Simulation summary

1. otherwise H-terminated Si(001)-(2×1), reaction AlCl3(g) → AlCl2* + Cl* (dissociative adsorption) at the two atoms of one dimer (bare Si and bare Si), calculated in a cell of 2.36 square nanometers: r²SCAN+rVV10 change in the cell's outward dipole (with the products adsorbed, from the surface before the step) -0.28 e Å
2. a-SiO2 with 4.1 surface OH sites per nm², etch step (*O)3SiF + PF5(g) → (*O)2SiF2 + *OPF4 (PF5 breaking the Si-O back bond), site: Si, initial bonds: F 1.56 Å, O 1.61 Å, O 1.62 Å, O 1.63 Å, bond broken: 1.61 Å, cell area: 1.45 nm²: r²SCAN+rVV10 (remark: one patch of a glass that a learned potential made; one site of one small amorphous model; the surface is metastable, as it has a lower form) change in the cell's outward dipole (with the products adsorbed, from the surface before the step) 0.02 e Å